HSEsol run on HgThSe2 (Amm2, #38) finished: energy of formation = -1.31 eV per atom
DFT-r2SCAN run on SmPtH5 (Pmc21, #26) finished: volume = 9.6 Å³ per atom
DFT-r2SCAN run on Y2SbO2 (I4/mmm, #139) finished: energy of formation = -2.97 eV per atom
DFT-r2SCAN run on LaIr2Ge2 (P4/nmm, #129) finished: energy of formation = -0.87 eV per atom
DD-r2SCANH with spin-orbit coupling run on BaCu2ThSe4 (C2/m, #12) finished: calculated band gap = 1.77 eV
DFT-r2SCAN run on MgPd2Si2 (I4/mmm, #139) finished: net moment = 0.00 μB per atom
a fit to the RPA's screening (on r2SCAN's bands) run on SnGeSe2 (Pmc21) finished: inverse range of the screening = 1.21 Å⁻¹
DFT-r2SCAN run on ThNi4Zn (F-43m, #216) finished: density = 10.44 g/cm³, energy above competing phases = 44 meV/atom, cohesive energy = 4.71 eV/atom, states at Fermi level = 0.39 per eV per atom
DFT-r2SCAN run on VFe2Ru (F-43m, #216) finished: volume = 12.7 Å³ per atom
r2SCAN+rVV10 run on CoNpTe (F-43m, #216) finished: volume = 20.9 Å³ per atom
r2SCAN+U run on Pr2Mo2O7 (I41/a) (remark: 4f moments left out) finished: net moment = 0.36 μB per atom
DFT-r2SCAN run on CuHgO2 (I41/a, #88) finished: energy above competing phases = 40 meV/atom